DFT results

zinc-blende BN, Cu on the B site, charge -1, spin 1/2, about Cs symmetry, nucleus: B with 4 N at 1.49 to 1.58 Å, 2.6 Å from the atom with the most spin | HSE06 | quadrupole coupling eQVzz/h of ¹¹B -0.68 MHz | field-gradient asymmetry η 0.41 | net spin on the atom (in its Voronoi cell) 0.000 electrons | net p spin on the atom (in its PAW sphere) 0.001 electrons
GaN, Mn on the Ga site next to B on the Ga site, charge 0, spin 2, about C1 symmetry, nucleus: B with 4 N at 1.62 to 1.68 Å, part of the defect, 3.14 Å from the atom with the most spin | HSE06 | quadrupole coupling eQVzz/h of ¹¹B -0.24 MHz | field-gradient asymmetry η 0.70 | net spin on the atom (in its Voronoi cell) 0.013 electrons | net s spin on the atom (in its PAW sphere) 0.003 electrons | net p spin on the atom (in its PAW sphere) 0.007 electrons